Computed values

Li4MoB4 in P-3m1 by a learned potential, which relaxed it where DFT didn't => volume, as a learned potential alone relaxes it 12.34 Å³ per atom, formation energy, as a learned potential alone relaxes it -0.226 eV per atom, energy above rivals, as a learned potential alone relaxes it 30 meV per atom
Na2CuAs in Cmcm by r²SCAN+rVV10 with independent particles and HSE06's gap, where absorption reaches 1 per μm (remark: by direct transitions alone, 0.34 eV above the indirect gap) => photon energy at which absorption reaches 1 per μm 1.62 eV
PdPt2CdGa2 in Cmmm by r2SCAN => net moment 0.00 μB per atom
La2SnSbTe2 in P-4m2 by PBEsol => phonon-limited resistivity at 300 K along the best direction 44.74 μΩ cm, ratio of the highest to the lowest resistivity by direction 1.60, phonon-limited resistivity at 77 K by Ziman's formula 11.02 μΩ cm, rise of the phonon-limited resistivity with temperature at 300 K 0.34 % per K, Drude lifetime of the electrons at 300 K 6.3 fs, plasma energy in PBEsol 3.91 eV